Calculated properties

r2SCAN+rVV10 run on strontium lead sulfide (SrPb5S6) (C2/m) finished: average QTAIM charge of Sr = 1.52 e, average QTAIM charge of Pb = 1.05 e, average QTAIM charge of S = -1.13 e